{"formula": "CuGaF6", "sg": "R-3", "xc": "r2SCAN+U", "bulk modulus B_0 [GPa]": 53}
{"formula": "C40 tantalum digermanide", "xc": "r2SCAN+rVV10", "bulk modulus B_0 [GPa]": 168}
{"formula": "Ta4Ir5", "sg": "Immm", "xc": "r2SCAN", "bulk modulus B_0 [GPa]": 297}
{"formula": "Li2MgGeO4", "sg": "Pc", "xc": "r2SCAN", "bulk modulus B_0 [GPa]": 86}
{"formula": "Li5Au6Ge", "sg": "Immm, no. 71", "xc": "r2SCAN", "bulk modulus B_0 [GPa]": 74}
{"formula": "CsSnS3", "sg": "P-1, no. 2", "xc": "r2SCAN+rVV10", "bulk modulus B_0 [GPa]": 19}
{"formula": "Zr2Zn", "sg": "I4/mmm, no. 139", "xc": "r2SCAN", "bulk modulus B_0 [GPa]": 103}
{"formula": "SnV4O12", "sg": "C2", "xc": "r2SCAN+rVV10", "bulk modulus B_0 [GPa]": 45}
{"formula": "Cu2HfTe3", "sg": "C2/m", "xc": "r2SCAN", "bulk modulus B_0 [GPa]": 46}
{"formula": "TiPt4Zn3", "sg": "Pmma, no. 51", "xc": "r2SCAN", "bulk modulus B_0 [GPa]": 202}
{"formula": "Sc4SnS2", "sg": "R-3m, no. 166", "xc": "r2SCAN", "bulk modulus B_0 [GPa]": 83}
{"formula": "BaCa2Sb2", "sg": "P-3m1, no. 164", "xc": "r2SCAN+rVV10", "bulk modulus B_0 [GPa]": 33}